O_i point defect near the interface of a-HfO2 on a-In2O3, in a-HfO2 0.0 Å from interface 1, nearest neighbours 1 Hf + 2 O when q = +2, 2 Hf + 1 In when q = -2 | HSE06 (remark: one site in one model) | integrated spin density in charge state -2: 0.00 Bohr magnetons | distance from the O atom to its nearest bonded neighbor, Hf, in the -2 charge state: 2.037 Å | Q(O) from IAO analysis, charge state -2: -0.77 e
amorphous InGaZnO4, O atom (bonded to 1 In, 1 Ga and 1 Zn; 3.31 Å from the defect) at an O vacancy holding one H (charge -1; as H on metal; the missing O was bonded to 2 In and 2 Zn; nearest metals Zn at 1.8 Å, Zn at 2.0 Å, In at 2.1 Å, In at 2.6 Å and Zn at 3.8 Å) | r2SCAN (remark: such values missed their lab check; a learned potential made the glass; it may ionize in a larger cell; metals trap two of the electrons, and in HSE06 such forms are almost never as stable as charge +1) | nuclear quadrupole coupling constant C_Q of ¹⁷O: 4.94 MHz | electric field gradient asymmetry parameter: 0.67
gas-phase formation of HfCl2I2 and HCl from HfCl3I and HI by protonolysis | r²SCAN-D4//ωB97X-D3(BJ) (remark: the same calculation in ωB97M-V missed its lab check on activation energies) | 298 K activation enthalpy for the singlet channel measured from the separated-reactant asymptote: 23.4 kJ mol⁻¹
decomposition of surface-bound TaI5 to surface-bound TaI4 and I on Si-terminated TaSi2(10-12) bearing an I precoverage of 6.5 per nm², in-plane cell area 1.53 nm² | harmonic transition-state theory on RPBE//rev-vdW-DF2 (remark: the surface itself rearranges; an adsorbed state may be short-lived; it may split as it lands; the search may have missed a lower arrangement of the layer; the barrier may be too low, as DFT didn't follow the whole path; may be too fast, as any rise to the separated fragments isn't counted; the reactant is unbound in this method, so this means little) | log10 k_fwd (s⁻¹) at 200 °C: 1.7 | log10 k_fwd (s⁻¹) at 300 °C: 3.7 | log10 k_fwd (s⁻¹) at 400 °C: 5.1
atomic H adsorbed on Si-terminated MnP-type RhSi(011) (axes b < a < c) precovered with 15.2 F per nm², 1.58 nm² cell | rev-vdW-DF2 (remark: the surface itself rearranges; the layer rearranges into a lower form than its reference; an adsorbed state may be short-lived; the layer has a lower arrangement that the search missed; may include a further rebuilding of the surface; the layer is metastable) | net atoms-in-molecules (AIM) charge of the adsorbate: -0.15 e | ΔΦ_ads: 0.02 eV | largest harmonic frequency of the adsorbed species: 1534 cm-1
gas-phase protolysis SiH(CH3)3 + CH3C(O)OH → Si(CH3)3(OC(CH3)(O)) + H2 | PW6B95-D3(BJ)//ωB97X-D3(BJ) (remark: the same calculation in ωB97M-V missed its lab check on activation energies) | 298 K activation enthalpy for the singlet channel measured from the separated-reactant asymptote: 107.2 kJ mol⁻¹
reaction AlH(N(CH3)2)2* → Al(N(CH3)2)2* + H* on Al/Cu-terminated θ-CuAl2(101) | optB88-vdW//rev-vdW-DF2 (remark: the same calculation in rev-vdW-DF2 missed its lab check) | activation energy from the adsorbed reactant: 0.70 eV | apparent activation energy relative to the gas-phase reactant: -1.71 eV
Hf(CH3O)3F···CH3OH precursor complex on the gas-phase protolysis pathway to Hf(CH3O)4 + HF, spin singlet | PW6B95-D3(BJ)//ωB97X-D3(BJ) (remark: not checked against measurements) | ΔH_298 with respect to the isolated reactants: -52.4 kJ mol⁻¹
Y,Ge-codoped polar orthorhombic (Pca2_1) ZrO2 with Y on 12.5% and Ge on 6.25% of the cation sites and compensating vacancies on 3.12% of the O sites, zero external stress, random alloy modelled by one Zr26Y4Ge2O62 SQS | r²SCAN+rVV10 (remark: the polar phase is strongly distorted) | mean anion polar displacement (fluorite reference): 0.226 Å
hydroxylated monoclinic ZrO2(-111), with 4.5 bridging OH per nm², C atom (bonded to 2 H, C and Al; C-C 1.53 Å, C-Al 2.01 Å) of intact adsorbed AlEt3, coverage 0.75 per nm² | HSE06 ΔSCF on r²SCAN+rVV10 geometries (remark: not checked against measurements; a bond of the surface opens) | carbon 1s core-electron binding energy shift (ΔCEBE) from C bonded to 2 H, C and Al in an isolated Al(C₂H₅)₃ molecule: -1.63 eV
glassy TeO2, reaction Te-O + H2O → Te-OH + H-O of one molecule with one Te-O bond, at a typical Te–O–Te linkage of 132°, breaking bond 2.13 Å, target Te bonded to 4 O, leaving O to 2 Te | rev-vdW-DF2 on r²SCAN+rVV10 geometries (remark: barely checked against measurements; a learned potential made the glass; other bonds change too; probably about 0.2 eV too low, to judge by coupled cluster on molecules) | activation barrier ΔE‡ referenced to the molecule's most stable precursor state at the bond: 1.33 eV
gas-phase ion-pair formation e⁻ + AlMe3(PMe3) → AlMe3⁻ + PMe3⁺ + e⁻ | CCSD(T)//ωB97X-D3(BJ) (remark: not checked against measurements) | thermodynamic threshold (T = 0 K): 8.79 eV